{"compound": "polar orthorhombic (Pca21) Hf0.5Zr0.5O2 with Al on 6.25% of the cation sites and Ta on 6.25% of the cation sites", "system": "epitaxial constraint: polar phase (001), biaxial strain +2%, orientation of lowest energy for this phase, 1 SQS, Hf14Zr14Al2Ta2O64", "method": "PBEsol", "remark": "not checked against measurements", "minimum pseudocubic lattice parameter [Å]": 4.944, "length of the middle pseudocubic axis [Å]": 5.096, "largest of the three pseudocubic cell lengths [Å]": 5.348}
{"compound": "ZrO2:Ce (Pca2₁, Ce on 12.5% of cation sites)", "system": "epitaxial constraint: polar phase (111), biaxial strain +2%, orientation of lowest energy for this phase, 1 SQS, Zr28Ce4O64", "method": "r2SCAN", "remark": "not checked against measurements", "minimum pseudocubic lattice parameter [Å]": 5.167, "length of the middle pseudocubic axis [Å]": 5.188, "largest of the three pseudocubic cell lengths [Å]": 5.369}
{"compound": "non-polar orthorhombic (Pbcn) Hf0.5Zr0.5O2 with Al on 12.5% of the cation sites and W on 6.25% of the cation sites", "system": "stress-free, one quasi-random Hf13Zr13Al4W2O64 cell", "method": "PBEsol", "remark": "not checked against measurements", "minimum pseudocubic lattice parameter [Å]": 4.877, "length of the middle pseudocubic axis [Å]": 5.125, "largest of the three pseudocubic cell lengths [Å]": 5.621}
{"compound": "tetragonal P42/nmc Hf0.75Zr0.25O2 with Gd substituting 12.5% of the cation sites and charge-compensating vacancies on 3.12% of the O sites", "system": "stress-free, Hf21Zr7Gd4O62 SQS supercell, one configuration", "method": "PBEsol", "remark": "not checked against measurements; nearer to cubic than to tetragonal", "minimum pseudocubic lattice parameter [Å]": 5.113, "length of the middle pseudocubic axis [Å]": 5.116, "largest of the three pseudocubic cell lengths [Å]": 5.119}
{"compound": "Hf0.5Zr0.5O2 with the monoclinic P21/c structure and dual cation substitution by Al (3.12%) and P (3.12%)", "system": "stress-free, Hf15Zr15AlPO64 SQS supercell, one configuration", "method": "r²SCAN+rVV10", "remark": "not checked against measurements", "minimum pseudocubic lattice parameter [Å]": 5.115, "length of the middle pseudocubic axis [Å]": 5.142, "largest of the three pseudocubic cell lengths [Å]": 5.344}
{"compound": "non-polar orthorhombic (Pbcn) HfO2 with uncompensated vacancies on 3.12% of the O sites", "system": "clamped to the polar phase's (111) plane at +2% biaxial strain, in its own lowest orientation, Hf32O62 cell", "method": "PBEsol", "remark": "not checked against measurements", "minimum pseudocubic lattice parameter [Å]": 4.993, "length of the middle pseudocubic axis [Å]": 5.161, "largest of the three pseudocubic cell lengths [Å]": 5.517}
{"compound": "HfO2 with the monoclinic P21/c structure and dual cation substitution by Mg (3.12%) and Mo (3.12%)", "system": "stress-free, Hf30MgMoO64 SQS supercell, one configuration", "method": "PBEsol", "remark": "not checked against measurements", "minimum pseudocubic lattice parameter [Å]": 5.089, "length of the middle pseudocubic axis [Å]": 5.166, "largest of the three pseudocubic cell lengths [Å]": 5.265}
{"compound": "polar orthorhombic (Pca21) Hf0.5Zr0.5O2 with Sr on 3.12% of the cation sites and compensating vacancies on 1.56% of the O sites", "system": "clamped to the polar phase's (111) plane at +1% biaxial strain, in its own lowest orientation, one quasi-random Zr16Hf15SrO63 cell", "method": "r²SCAN+rVV10", "remark": "not checked against measurements", "minimum pseudocubic lattice parameter [Å]": 5.068, "length of the middle pseudocubic axis [Å]": 5.103, "largest of the three pseudocubic cell lengths [Å]": 5.283}
{"compound": "nitrogen-doped polar orthorhombic ZrO2 (space group Pca2_1), N on 3.12% of anion sites, compensating V_O on 1.56% of O sites", "system": "epitaxially constrained to the polar phase's 0% biaxially strained (111) plane, in its own most stable orientation, Zr32O61N2 cell", "method": "PBEsol", "remark": "not checked against measurements", "minimum pseudocubic lattice parameter [Å]": 5.062, "length of the middle pseudocubic axis [Å]": 5.084, "largest of the three pseudocubic cell lengths [Å]": 5.251}
{"compound": "antipolar Pbca phase of HfO2 with Sr and Ta substituted on 6.25% and 12.5% of the cation sites, respectively", "system": "stress-free, Hf26Ta4Sr2O64 SQS supercell, one configuration", "method": "r2SCAN", "remark": "not checked against measurements", "minimum pseudocubic lattice parameter [Å]": 5.025, "length of the middle pseudocubic axis [Å]": 5.084, "largest of the three pseudocubic cell lengths [Å]": 5.246}
{"compound": "polar orthorhombic (Pca21) ZrO2", "system": "clamped to the polar phase's (101) plane at +3% biaxial strain, in its own lowest orientation", "method": "LDA", "remark": "not checked against measurements", "minimum pseudocubic lattice parameter [Å]": 5.044, "length of the middle pseudocubic axis [Å]": 5.167, "largest of the three pseudocubic cell lengths [Å]": 5.227}
{"compound": "monoclinic (P21/c) HfO2 with Y on 6.25% of the cation sites and W on 3.12% of the cation sites", "system": "stress-free, one quasi-random Hf29Y2WO64 cell", "method": "r²SCAN+rVV10", "remark": "not checked against measurements", "minimum pseudocubic lattice parameter [Å]": 5.103, "length of the middle pseudocubic axis [Å]": 5.197, "largest of the three pseudocubic cell lengths [Å]": 5.270}
{"compound": "antipolar orthorhombic (Pbca) HfO2 doped with 6.25 cat.% Li, charge-compensated by oxygen vacancies on 4.69% of the O sites", "system": "stress-free, Hf30Li2O61 SQS supercell, one configuration", "method": "PBEsol", "remark": "not checked against measurements", "minimum pseudocubic lattice parameter [Å]": 4.978, "length of the middle pseudocubic axis [Å]": 5.085, "largest of the three pseudocubic cell lengths [Å]": 5.203}
{"compound": "antipolar orthorhombic (Pbca) ZrO2 doped with 6.25 cat.% In, charge-compensated by oxygen vacancies on 1.56% of the O sites", "system": "epitaxial constraint: polar phase (111), biaxial strain -2%, orientation of lowest energy for this phase, 1 SQS, Zr30In2O63", "method": "r²SCAN+rVV10", "remark": "not checked against measurements", "minimum pseudocubic lattice parameter [Å]": 5.014, "length of the middle pseudocubic axis [Å]": 5.067, "largest of the three pseudocubic cell lengths [Å]": 5.221}
{"compound": "vacancy-compensated Ca-doped Pca2₁ Hf0.5Zr0.5O2, Ca on 6.25% of cation sites and vacancies on 3.12% of O sites", "system": "epitaxial constraint: polar phase (111), biaxial strain 0%, orientation of lowest energy for this phase, 1 SQS, Hf15Zr15Ca2O62", "method": "PBEsol", "remark": "not checked against measurements", "minimum pseudocubic lattice parameter [Å]": 5.042, "length of the middle pseudocubic axis [Å]": 5.101, "largest of the three pseudocubic cell lengths [Å]": 5.243}
{"compound": "tetragonal (P42/nmc) Hf0.5Zr0.5O2 co-doped with La on 6.25% and Gd on 6.25% of the cation sites, with compensating vacancies on 3.12% of the O sites", "system": "stress-free, Hf14Zr14La2Gd2O62 SQS supercell, one configuration", "method": "HSE06", "remark": "not checked against measurements; the tetragonal cell is distorted, and is tetragonal only on average", "minimum pseudocubic lattice parameter [Å]": 5.133, "length of the middle pseudocubic axis [Å]": 5.136, "largest of the three pseudocubic cell lengths [Å]": 5.206}